{"compound": "Ga4Br3Cl", "space_group": "Cm", "method": "r2SCAN+D3(BJ)", "remark": "doubtful: it relaxed to a cell whose proportions differ from the given one's by over 8%", "volume [Å³ per atom]": 28.6}
{"compound": "IrRuMnNb", "space_group": "F-43m", "system": "+0.5% biaxial strain in the (111) plane", "method": "HSE12s", "volume [Å³ per atom]": 15.1}
{"compound": "Si4CGe3", "space_group": "Amm2", "method": "HSE06", "volume [Å³ per atom]": 18.4}
{"compound": "CoIrRuNb", "space_group": "Pmmm", "system": "-0.8% biaxial strain in the (001) plane", "method": "HSE06", "volume [Å³ per atom]": 13.4}
{"compound": "Pd2CuAu", "space_group": "P4/mmm", "method": "r²SCAN", "volume [Å³ per atom]": 14.8}
{"compound": "Bi2AgPO6", "space_group": "P2/m", "method": "PBEsol+D3(BJ)", "volume [Å³ per atom]": 13.5}
{"compound": "AlGaInBP4", "space_group": "I-4", "method": "rev-vdW-DF2", "volume [Å³ per atom]": 19.3}
{"compound": "SnGa4Sb2Se", "space_group": "I-42m", "method": "vdW-DF-cx", "volume [Å³ per atom]": 27.9}